Simulation summary

Formula; Symmetry; System; Functional; Result
RbY(SeO3)2; Pnma; calculated at 300 K; r2SCAN; "median v_g (heat carriers, lowest-κ direction) 1.3 km/s; median lifetime of heat-carrying phonons along the direction of lowest thermal conductivity 12 ps"
Mg(OH)F; Pnma; at 300 K; r2SCAN; "median v_g (heat carriers, lowest-κ direction) 2.6 km/s; median lifetime of heat-carrying phonons along the direction of lowest thermal conductivity 7.2 ps"
Dy(SeO3)Cl; Pnma; calculated at 600 K; r2SCAN; "median speed of the phonons responsible for heat conduction along the easiest heat-flow direction 2.3 km/s; median phonon lifetime (heat-carrying modes, κ_max direction) 2.6 ps"
Y2C electride; R-3m; calculated at 300 K; r2SCAN+rVV10; "median speed of the phonons responsible for heat conduction along the easiest heat-flow direction 2.4 km/s; median phonon lifetime (heat-carrying modes, κ_max direction) 16 ps"